DFT results

At the DFT (r2SCAN) level, the (321) face of tetragonal V5Si3 shows a work function φ of 4.2 eV.
At the DFT (r2SCAN) level, the (411) face of body-centered cubic Mo shows a work function φ of 3.8 eV. Measurements on Mo (bcc, Im-3m) find a work function of 4.3 eV (polycrystal).
At the DFT-PBEsol level, the (121) face of YNi2Ga5 in Immm (nonmagnetic calculation) shows a work function φ of 4.3 eV.
According to r2SCAN+rVV10, the (0001) face of Hf2Se in P63/mmc has a work function φ of 5.0 eV.
According to DFT (r2SCAN), the (113) surface of TaW7 in P4/mmm has a work function φ of 4.5 eV.
According to DFT (r2SCAN), the (101) face of HfTiSb in Pnma has a work function φ of 3.8 eV.
According to DFT (r2SCAN), the (061) face of Th3In2C in Cmmm has a work function φ of 3.2 eV.
At the DFT (r2SCAN) level, the (211) face of CaPd3O4 in Pm-3n shows a work function φ of 4.9 eV.
At the r2SCAN+rVV10 level, the (001) face of KBa2O in Cmme shows a work function φ of 2.5 eV.
At the DFT (r2SCAN) level, the (111) face of pyrite-type OsSe2 shows a work function φ of 5.2 eV.
According to DFT (r2SCAN), the (101) face of Fe3Ni2 in I4/mmm has a work function φ of 4.2 eV.
At the DFT (r2SCAN) level, the (10-10) face of NiRh3 in P63/mmc shows a work function φ of 4.9 eV.
At the DFT (r2SCAN) level, the (101) face of YCu2Si2 in I4/mmm shows a work function φ of 3.1 eV.
At the DFT (r2SCAN) level, the (112) face of Fe3Ni in Cmmm shows a work function φ of 4.8 eV.
According to DFT (r2SCAN), the (111) face of HfSi in Cmcm has a work function φ of 4.2 eV.
According to r2SCAN+rVV10, the (131) face of Ho2Sc3Se6 in C2/m has a work function φ of 3.1 eV.
According to r2SCAN+rVV10, the (10-10) face of NiAs-type TiSb has a work function φ of 4.6 eV.
According to DFT (r2SCAN), the (10-10) face of Ba3In in P63/m has a work function φ of 2.3 eV.
According to r2SCAN+D4, the (0001) face of Bi10Se3 in R-3m has a work function φ of 4.1 eV.
At the DFT (r2SCAN) level, the (110) surface of PbSi3 in P-4m2 shows a work function φ of 4.4 eV.
At the DFT (r2SCAN) level, the (101) face of ScHf5N5 in C2/m shows a work function φ of 2.6 eV.
At the r2SCAN+rVV10 level, the (10-14) face of BiInTe2 in R-3m shows a work function φ of 4.0 eV.
According to DFT (r2SCAN), the (210) surface of antiperovskite Er3TlC in Pm-3m has a work function φ of 3.1 eV.
According to DFT (r2SCAN), the (101) face of Nd2Rh4Sn3 in Cmce has a work function φ of 4.1 eV.